- bare θ-TaN(0001), ending in Ta, surface Ta atom (bonded to 3 N and H, and to C and Si of the adsorbate; level with the adsorbate-free surface's top heavy atom; one of 2 alike) beside reacted SiMe3Cl (split into C2H6Si (on Ta), CH3 (on Ta) and Cl (on Ta)), coverage 1.12 per nm²: RPBE ΔSCF on r2SCAN+rVV10 geometries (remark: its lab check passed, but had no case like this; the surface is metastable, as it has a lower form; other products may be lower) Ta 4f7/2 core-level shift with respect to the substrate line -0.67 eV